Computed values

* h-boron nitride, Be_B–N_B complex, at the experimental lattice parameters, charge state -1: DFT (r2SCAN) (remark: such values missed their lab check, which had only other elements) ΔEB(B 1s) w.r.t. perfect bulk (initial-state approx., 1 atom, 2.1 Å from defect center) -1.24 eV, ΔEB(B 1s) w.r.t. perfect bulk (initial-state approx., 1 atom, 2.2 Å from defect center) -1.20 eV, initial-state B 1s core-level shift (CLS) in binding energy vs. pristine bulk, mean over 2 atoms 3.3 Å from the defect centre -0.66 eV, initial-state B 1s core-level shift (CLS) in binding energy vs. pristine bulk, mean over 2 atoms 3.4 Å from the defect centre -1.38 eV, ΔEB(B 1s) w.r.t. perfect bulk (initial-state approx., 1 atom, 3.7 Å from defect center) -0.64 eV, ΔEB(B 1s) w.r.t. perfect bulk (initial-state approx., 1 atom, 3.8 Å from defect center) -1.34 eV